Calculated properties

crystal	symmetry	case	functional	remark	result
Pb4PBiS	I4mm	at 1 GPa	r²SCAN	-	atomic volume 30.9 Å³/atom
PbSiC2	R3m	-	r2SCAN+rVV10	-	atomic volume 14.8 Å³/atom
monoclinic Ag2NiAu9	C2/m, no. 12	-	EAM (force field)	-	lowest q = 0 optical phonon frequency ν_opt (minus sign if imaginary) 46.20 1/cm
tetragonal Sc4ZrCd5	P4/mmm, no. 123	-	HSE06	-	density of states within about 0.2 eV of the Fermi energy 0.600 states/eV per atom; isotropic shear modulus μ (Hill approximation) 38.62 GPa; Hill Young's modulus E_H 99.12 GPa; C11 97.98 GPa; C12 65.40 GPa; C13 65.55 GPa
rhombohedral MgZnPbTiO6	R3, no. 146	-	PBEsol+SOC	-	directionally averaged hole effective mass (harmonic mean) 1.666 m0
monoclinic InGeTe3	P2_1/m, no. 11	-	r²SCAN	doubtful: it includes the strain energy of another functional's geometry	E_form -0.15 eV/atom
orthorhombic MgNiGaO4	Imma, no. 74	+0.5% (100) biaxial strain	BEEF-vdW	-	total magnetic moment per atom 0.14 μ_B/atom
tetragonal YCo2P2	I4/mmm, no. 139	-	HSE12s	-	total magnetic moment per atom 0.46 μ_B/atom
orthorhombic In2AlBP4	Amm2, no. 38	-	PET-MAD-S 1.6 (machine-learned potential)	-	E_form -0.24 eV/atom
Ba4Au2BiP	Pmmm	+2.25% shear strain between [001] and [010]	MACE-MPA-0 (machine-learned potential)	-	total energy per atom referenced to zero strain 0.565 meV atom⁻¹; σ_shear 0.237 GPa
orthorhombic barium platinate	Cmcm, no. 63	-	QSGW	-	calculated bandgap energy 3.04 eV
Li2HgGeTe2S2	C2	-	PBEsol	-	avg. NN distance at the Li site (4 neighbors) 2.605 angstrom
rhombohedral Na4ZnP2	R-3m, no. 166	-	PET-MAD-S 1.6+D3(BJ) (machine-learned potential)	-	isotropic shear modulus μ (Hill approximation) 12.85 GPa; Hill Young's modulus E_H 33.35 GPa; C11 53.91 GPa; C12 11.32 GPa; C13 11.90 GPa; C33 71.15 GPa
orthorhombic InAl2P2Bi	Imm2, no. 44	-	PET-OMAD-S (machine-learned potential)	-	isotropic shear modulus μ (Hill approximation) 24.49 GPa; Hill Young's modulus E_H 64.80 GPa; isotropic Poisson ratio (VRH) 0.323; v_L (polycrystal) 4.411 km s⁻¹; polycrystalline transverse sound velocity 2.255 km s⁻¹; Debye temperature Θ_D from the average sound velocity 256.3 K
tetragonal BeCdSnO4	I-4, no. 82	-	evGW0@r2SCAN	-	calculated bandgap energy 3.75 eV
trigonal BAl2N2As	P3m1, no. 156	-	PBEsol	-	E_form -0.90 eV/atom
tetragonal MnBeZn2S4	I-42m, no. 121	-	r²SCAN	-	E_form -1.06 eV/atom
monoclinic C16H8Br8GaS4Se8	C2/c, no. 15	ε_[001] = +0.5%, uniaxial	r2SCAN+D3(BJ)	-	longest C bond length in the first coordination shell 1.358 angstrom
monoclinic Mg2Cd2TeSe3	Cm, no. 8	-	PBEsol	-	calculated bandgap energy 1.26 eV
Mo2CoAg	Pmm2	-	SevenNet-l3i5 (machine-learned potential)	-	E_form 0.42 eV/atom
orthorhombic BaCuSn2	Cmcm, no. 63	-	GAM	-	density of states within about 0.2 eV of the Fermi energy 0.466 states/eV per atom
rhombohedral Hf3VC3N	R3m, no. 160	-	r2SCAN+D3(BJ)	-	E_form -1.21 eV/atom
Pt2Co3Ni2Al7	P2/m	+1.5% shear strain between [010] and [100]	PBEsol+SOC	-	density of states within about 0.4 eV of the Fermi energy 0.518 states/eV per atom; highest spin magnetic moment among all atomic sites 0.533 μ_B; maximum on-site orbital magnetic moment (absolute value) 0.022 μ_B
AuSb3O6	P2/m	at 10 GPa	r²SCAN	-	electron band mass 1.09 m0
monoclinic GeH3BCl5PSn	P2_1/m, no. 11	pressurized to 1 GPa	r2SCAN+D3(BJ)	-	electron band mass 1.05 m0
CoRu	P-3m1	on the lattice of CoFe	PBEsol	-	average nearest-neighbour interatomic distance 2.301 angstrom; avg. NN distance at the Ru site (8 neighbors) 2.460 angstrom
triclinic Cd2Mn2SSe3	P1, no. 1	ε_[001] = +2.4%, uniaxial	r²SCAN	-	longest S bond length in the first coordination shell 2.562 angstrom; average lateral strain -0.864 %
CoPt4	I4/mmm	spins alternating (001) planes	r²SCAN	doubtful: it includes the strain energy of another functional's geometry	relative energy (reference: run with ferromagnetic initial moments) -34.13 meV per Co atom
tetragonal Fe2Pd9Bi	P4/mmm, no. 123	-	r²SCAN	-	total magnetic moment per atom 0.78 μ_B/atom
monoclinic Na2LiCa6N3Se3	C2/m, no. 12	+3% (100) biaxial strain	r²SCAN	doubtful: the differences between the cells may be largely numerical noise or rounding	smallest first-neighbour distance of sodium 2.287 angstrom; longest Na bond length in the first coordination shell 2.343 angstrom
tetragonal MgSnS2	P4/nmm, no. 129	-	r²SCAN	-	E_form -1.00 eV/atom
LiSnCl3	P1	-	PBEsol	-	E_form -1.35 eV/atom